{"compound": "Au6LiAg", "space_group": "Cmmm", "method": "AM05", "remark": "doubtful: it includes the strain energy of another functional's geometry", "mixing energy relative to Au3Ag and Au3Li in the I4/mmm structure [meV per atom]": 2.925}